Calculated properties

Compound, Symmetry, Case, Method, E_f [eV]
orthorhombic Co₄Hf₃Si₄, Immm, "neutral antisite Co on the Si sublattice (6-fold site), 33-atom cell, from the pure elements", PBEsol, 2.78